DFT results

C2H4S2 (Pna2_1, orthorhombic), shear strain of +1.5% between the [010] and [100] directions / rVV10 (remark: doubtful: the cell may not be fully relaxed) / calculated minimum vertical band gap 1.999 eV
Ta6V2Pd (Immm, orthorhombic), uniaxial [010] strain of +1.5%, laterally clamped / r2SCAN meta-GGA / calculated energy gap 0.0 eV
Zn2HgTe3 (P1, triclinic) / HSE06 hybrid DFT / calculated energy gap 0.7 eV
GaAl3P2As2 (Amm2, orthorhombic), -1.6% (010) biaxial strain / r2SCAN meta-GGA / energy relative to the unstrained structure 6.151 meV per atom / mean biaxial stress (tension positive) -2.882 GPa
CdSiCl6 (R-3, rhombohedral) / DD-r2SCANH / calculated energy gap 4.7 eV
Sc6WO12 (R-3), +2.4% biaxial strain in the (0001) plane, other dimensions held / PET-OMAD-S+D3(BJ) (machine-learned potential) / energy relative to the unstrained structure 15.08 meV per atom / mean biaxial stress (tension positive) 8.585 GPa
Ti7C2N5 (C2/m, monoclinic), at p = 4 GPa / DFT (PBEsol) / mean atomic volume 9 Å3/atom
ZrZnInAl (Pmmm, orthorhombic) / PET-OMat-S (machine-learned potential) / shear modulus (VRH average) 55.54 GPa / Young's modulus (Voigt–Reuss–Hill average) 139.1 GPa / νH 0.252 / vL (polycrystal) 5.039 km s⁻¹ / transverse wave speed cT in a polycrystalline solid 2.900 km s⁻¹ / ΘD (elastic) 360.9 K
Zr2CoPtCu2In2 (P-4m2, tetragonal), in the unit cell of Zr2CoPtCu2Al2 / DFT-LDA / average DOS within approximately ±0.2 eV of the Fermi level 0.651 states/eV per atom
Mo2Si (P-31m, trigonal), +1.5% (0001) biaxial strain / r2SCAN meta-GGA / average DOS within approximately ±0.2 eV of the Fermi level 0.432 states/eV per atom / energy relative to the unstrained structure 4.054 meV per atom / mean biaxial stress (tension positive) 2.582 GPa
Co2Au10InSn3 (Cm), spins ferromagnetic / DFT (PBEsol) / average DOS within approximately ±0.4 eV of the Fermi level 0.618 states/eV per atom / electron spin polarization in an energy window around EF -41.62 % / highest spin moment of any atom 1.290 Bohr magnetons
YCr2Si2 (I4/mmm, tetragonal), +2% (001) biaxial strain / TM / mean atomic volume 16 Å3/atom
C6Br6 (P2_1/c, monoclinic) / HSE06+D3(BJ) / calculated energy gap 3.3 eV
rutile magnesium fluoride, under biaxial strain of -3% in the (001) plane, other dimensions fixed / CHGNet 0.3.0 (machine-learned potential) / energy relative to the unstrained structure 12.85 meV per atom / mean biaxial stress (tension positive) -6.678 GPa
InS (Pnnm), +2.25% shear strain between [010] and [100] / r2SCAN meta-GGA / energy at which optical absorption first reaches 10 per micrometre 2.300 eV / 589 nm reflectivity 30.63 % / 589 nm refractive index 3.478 / absorption index k at 589 nm 0.044 / 193 nm refractive index 1.761 / absorption index k at 193 nm 1.882
Ba2Pt2Pd2Sb3 (I-4m2, tetragonal) / HSE06 hybrid DFT / average DOS within approximately ±0.2 eV of the Fermi level 0.304 states/eV per atom
Ni2PtAl5 (Imm2, orthorhombic) / AM05 / average DOS within approximately ±0.2 eV of the Fermi level 0.282 states/eV per atom
La6InGa (P-6m2, hexagonal), at p = 3 GPa / PET-MAD-S 1.6 (machine-learned potential) / mean atomic volume 29 Å3/atom
ZnCdGe2P2As2 (C2) / CHGNet 0.3.0 (machine-learned potential) / mean atomic volume 23 Å3/atom
Ag3Ru4 (R-3m, rhombohedral) / DFT (PBEsol) / formation enthalpy 0.3 eV atom⁻¹
Zr6ZnBi2 (P-62m, hexagonal) / PET-MAD-S 1.6 (machine-learned potential) / lowest Γ-point phonon frequency excluding acoustic modes (imaginary reported as negative) 80.20 cm^-1
HfReSe3Te (Pm, monoclinic) / HSE06 hybrid DFT / average DOS within approximately ±0.4 eV of the Fermi level 0.382 states/eV per atom
ZrNb4 (C2/m, monoclinic) / PET-OMAD-S (machine-learned potential) / bulk modulus K 129 GPa
Ta7Ni (I4/mmm, tetragonal) / MACE-MPA-0 (machine-learned potential) / lowest Γ-point phonon frequency excluding acoustic modes (imaginary reported as negative) 77.37 cm^-1
K2PdHg2Cl8 (C2/m, monoclinic) / DFT-LDA / calculated minimum vertical band gap 1.655 eV
dicobalt germanide (P-62m, hexagonal) / DFT-LDA / net magnetic moment μ 0.6 μ_B/atom
Ge2W2S3Se5 (P3m1, trigonal) / rev-vdW-DF2 / average DOS within approximately ±0.4 eV of the Fermi level 0.366 states/eV per atom
Ga3Al2N4P (R3m, rhombohedral), uniaxial [0001] strain of -1.2% / r2SCAN meta-GGA / average DOS within approximately ±0.2 eV of the Fermi level 0.052 states/eV per atom / energy relative to the unstrained structure 1.938 meV per atom / uniaxial stress (tension positive) -3.852 GPa
Rh3Ni3Cu (Cm, monoclinic), in the unit cell of Co3Ni3Cu / HSE06 hybrid DFT / average DOS within approximately ±0.2 eV of the Fermi level 0.805 states/eV per atom
Kr (Fm-3m) / rVV10 / mean atomic volume 42 Å3/atom
CdAl2O4 (P-42m) / DFT (PBEsol) / formation enthalpy -2.4 eV atom⁻¹ [experimental value: CdAl2O4 (phase not stated): formation enthalpy -1919 kJ/mol (298 K)]
Nb4Ni3Ir5 (Pm, monoclinic) / SevenNet-0 (machine-learned potential) / mean atomic volume 15 Å3/atom